First-principles data

At the r2SCAN ΔSCF level, the vacancy–H complex (Vac_P–H_i) in GaP (gallium phosphide) (charge +2, atom: P with 4 Ga at 2.30 to 2.41 Å, 3.9 Å from the defect) (remark: such values missed their lab check, which had only other elements; one k-point can split like atoms by about 0.3 eV) shows a core-level P 2p binding-energy shift (relative to the perfect crystal) of 0.74 eV, an initial-state part of the P 2p shift (relative to the perfect crystal) of 0.76 eV and a final-state (screening) part of the P 2p shift (relative to the perfect crystal) of -0.02 eV.

At the r2SCAN ΔSCF level, the Ga–P complex (Ga_Ge–P_Ge) in Ge (germanium) (at the measured lattice, charge 0, atom: P with 3 Ge at 2.40 Å and 1 Ga at 2.41 Å, part of the defect) (remark: such values missed their lab check, which had only other elements; one k-point can split like atoms by about 0.3 eV) shows a core-level P 2p binding-energy shift (relative to P on Ge's site at charge +1) of -0.48 eV, an initial-state part of the P 2p shift (relative to P on Ge's site at charge +1) of -0.54 eV and a final-state (screening) part of the P 2p shift (relative to P on Ge's site at charge +1) of 0.06 eV.

According to r2SCAN ΔSCF on HSE06 geometries, a P atom (bonded to 4 In at 2.60 to 2.69 Å; 2.6 Å from the defect's centre; 1.6 Å into the InP from the interface) at an In dangling bond (backed by two P and one O) (charge +1; 0.6 Å into the InP from the interface) in a stack of Al2O3 on In-terminated InP(001) (remark: atoms' shifts narrowly missed their lab check; one small model of the interface; the defect has rebonded away from its first site) has a core-level P 2p binding-energy shift (relative to the mean line inside the InP without the defect) of 0.58 eV.